{"compound": "S4 Sn1 Zr1", "space_group": "I-4, No. 82", "method": "AM05", "remark": "doubtful", "hole mass (harmonic mean over directions) [m_e]": 1.252}
{"compound": "rock-salt RbF", "space_group": "Fm-3m", "system": "at 1 GPa", "method": "rSCAN", "remark": "doubtful", "hole mass (harmonic mean over directions) [m_e]": 2.659}
{"compound": "K2PtBr4 (potassium bromoplatinite)", "space_group": "P4/mmm, No. 123", "system": "(001) biaxial strain, ε = +1%", "method": "GGA-PBEsol", "remark": "doubtful", "hole mass (harmonic mean over directions) [m_e]": 3.456}
{"compound": "MgZnO2", "space_group": "P-4m2", "system": "+1% biaxial strain in the (100) plane", "method": "GGA-PBEsol", "hole mass (harmonic mean over directions) [m_e]": 0.797, "shear modulus (Hill average) [GPa]": 42.84, "Young's modulus (Hill average) [GPa]": 115.5, "energy relative to the unstrained cell [meV/atom]": 1.281, "mean in-plane stress, positive in tension [GPa]": 2.135}
{"compound": "ordered Sc0.5Al0.5N", "space_group": "P4/mmm, No. 123", "system": "uniaxial strain ε = +2.4% along [110]", "method": "LDA", "hole mass (harmonic mean over directions) [m_e]": 0.263, "energy relative to the unstrained cell [meV/atom]": 6.050, "uniaxial stress, positive in tension [GPa]": 8.030}
{"compound": "ceria (ceric oxide)", "method": "mBJ", "hole mass (harmonic mean over directions) [m_e]": 1.615}
{"compound": "ZnTe", "space_group": "F-43m", "system": "+1% uniaxial strain along [111]", "measured": "unstrained ZnTe (F-43m): shear modulus 23.5 GPa, Young's modulus 61.1 GPa, Poisson's ratio 0.3; unstrained ZnTe (zincblende, F-43m): hole mass 0.65 m_e (300 K)", "method": "GGA-PBEsol", "hole mass (harmonic mean over directions) [m_e]": 0.184, "shear modulus (Hill average) [GPa]": 24.10, "Young's modulus (Hill average) [GPa]": 62.43, "energy relative to the unstrained cell [meV/atom]": 0.401, "Poisson's ratio (Hill average)": 0.295}
{"compound": "ordered In0.5Al0.5P", "space_group": "P3m1, No. 156", "method": "GLLB-SC", "hole mass (harmonic mean over directions) [m_e]": 0.362}
{"compound": "ordered AlP0.5As0.5", "space_group": "P-4m2, No. 115", "system": "+2% biaxial strain in (001), no Poisson relaxation", "method": "PBE+D3(BJ)", "hole mass (harmonic mean over directions) [m_e]": 0.278, "energy relative to the unstrained cell [meV/atom]": 9.263, "mean in-plane stress, positive in tension [GPa]": 3.333}
{"compound": "Al1 Ga2 N3", "space_group": "I-4m2, No. 119", "system": "using the In2AlN3 cell parameters", "method": "GGA-PBEsol", "hole mass (harmonic mean over directions) [m_e]": 0.274}
{"compound": "B2AsSb", "space_group": "R3m", "system": "+1.5% uniaxial strain along [0001]", "method": "GGA-PBEsol", "hole mass (harmonic mean over directions) [m_e]": 0.226, "shear modulus (Hill average) [GPa]": 99.59, "Young's modulus (Hill average) [GPa]": 231.0, "elastic constant C11 [GPa]": 259.0, "elastic constant C12 [GPa]": 49.15}
{"compound": "O3-sodium cobalt oxide", "system": "(0001) biaxial strain, ε = -0.5%", "method": "r²SCAN", "remark": "doubtful", "hole mass (harmonic mean over directions) [m_e]": 3.326}
{"compound": "B1 sodium bromide", "method": "GGA-PBE", "hole mass (harmonic mean over directions) [m_e]": 1.051}
{"compound": "tetragonal GeS2", "space_group": "I-42d", "method": "AM05", "remark": "doubtful", "hole mass (harmonic mean over directions) [m_e]": 0.615}
{"compound": "ordered Ge0.25Si0.75", "space_group": "P3m1, No. 156", "system": "uniaxial strain ε = -0.5% along [0001]", "method": "PBEsol+SOC", "remark": "doubtful: the gap is so narrow that the bands may be inverted", "hole mass (harmonic mean over directions) [m_e]": 0.205}
{"compound": "Be1 Cd1 S1 Se1", "space_group": "P3m1, No. 156", "system": "-2.25% biaxial strain in (0001), no Poisson relaxation", "method": "optB86b-vdW", "hole mass (harmonic mean over directions) [m_e]": 0.331, "energy relative to the unstrained cell [meV/atom]": 9.217, "mean in-plane stress, positive in tension [GPa]": -3.058}
{"compound": "Al3 P2 Sb1", "space_group": "I-4m2, No. 119", "system": "using the Ga3P2Sb cell parameters", "method": "GGA-PBEsol", "remark": "doubtful", "hole mass (harmonic mean over directions) [m_e]": 0.276}
{"compound": "Al2 Hg1 Te4", "space_group": "I-4, No. 82", "method": "GGA-PBEsol", "hole mass (harmonic mean over directions) [m_e]": 0.234, "shear modulus (Hill average) [GPa]": 17.39, "Young's modulus (Hill average) [GPa]": 43.81, "elastic constant C11 [GPa]": 44.88, "elastic constant C12 [GPa]": 19.41}
{"compound": "GeSiC2", "space_group": "P-4m2", "method": "r²SCAN", "hole mass (harmonic mean over directions) [m_e]": 0.399}
{"compound": "Cl1 Cs1 O3", "space_group": "R3m, No. 160", "method": "MS2", "hole mass (harmonic mean over directions) [m_e]": 3.417}
{"compound": "Hf1 Ni1 Si1", "space_group": "F-43m, No. 216", "method": "GGA-PBEsol", "hole mass (harmonic mean over directions) [m_e]": 0.711, "shear modulus (Hill average) [GPa]": 95.11, "Young's modulus (Hill average) [GPa]": 240.1, "elastic constant C11 [GPa]": 295.7, "elastic constant C12 [GPa]": 104.4}
{"compound": "rock-salt calcium monotelluride", "space_group": "Fm-3m, No. 225", "method": "revPBE", "hole mass (harmonic mean over directions) [m_e]": 0.319}
{"compound": "Al3 B1 N2 P2", "space_group": "P-4m2, No. 115", "method": "GGA-PBEsol", "remark": "doubtful: the gap is so narrow that the bands may be inverted", "hole mass (harmonic mean over directions) [m_e]": 0.423}
{"compound": "Li3Sb", "space_group": "Fm-3m", "system": "+1.8% shear strain between [001] and [110]", "method": "GGA-PBEsol", "hole mass (harmonic mean over directions) [m_e]": 0.272, "energy relative to the unstrained cell [meV/atom]": 0.889, "shear stress [GPa]": 0.908}
{"compound": "RbN3 (rubidium azide)", "space_group": "P4/mmm, No. 123", "method": "LDA", "hole mass (harmonic mean over directions) [m_e]": 2.116, "elastic constant C11 [GPa]": 42.75, "elastic constant C12 [GPa]": 11.60, "elastic constant C13 [GPa]": 19.03, "elastic constant C33 [GPa]": 88.29}
{"compound": "T2-MgAl2C2", "system": "+1.6% biaxial strain in (11-20), no Poisson relaxation", "method": "PBE+D3(BJ)", "remark": "doubtful", "hole mass (harmonic mean over directions) [m_e]": 0.626}
{"compound": "zinc-blende indium monophosphide", "system": "uniaxial strain ε = +1.2% along [110]", "measured": "unstrained InP (F-43m): hole mass 0.64 m_e", "method": "TPSS", "hole mass (harmonic mean over directions) [m_e]": 0.114}
{"compound": "As1 B4 P1 Sb2", "space_group": "I-42m, No. 121", "method": "MS2", "hole mass (harmonic mean over directions) [m_e]": 0.259}
{"compound": "Hf1 O4 Sn1", "space_group": "Cmmm, No. 65", "method": "GGA-PBE", "hole mass (harmonic mean over directions) [m_e]": 1.705}
{"compound": "antiperovskite K3BrO", "method": "GLLB-SC", "hole mass (harmonic mean over directions) [m_e]": 1.644}
{"compound": "wurtzite aluminum monophosphide", "method": "GGA-PBEsol", "hole mass (harmonic mean over directions) [m_e]": 0.439}
{"compound": "zinc-blende ZnS", "space_group": "F-43m", "system": "+1% uniaxial strain along [110]", "measured": "unstrained ZnS (F-43m): Young's modulus 74 GPa (polycrystal, standard CVD); unstrained ZnS (cubic, F-43m): shear modulus 33 GPa (polycrystal, 293 K, isotropic average from single-crystal data); unstrained ZnS (sphalerite, F-43m): Poisson's ratio 0.31 (isotropic polycrystal average); unstrained ZnS (zincblende, F-43m): hole mass 0.59 m_e (300 K)", "method": "GGA-PBEsol", "hole mass (harmonic mean over directions) [m_e]": 0.354, "shear modulus (Hill average) [GPa]": 34.53, "Young's modulus (Hill average) [GPa]": 90.33, "energy relative to the unstrained cell [meV/atom]": 0.363, "Poisson's ratio (Hill average)": 0.308}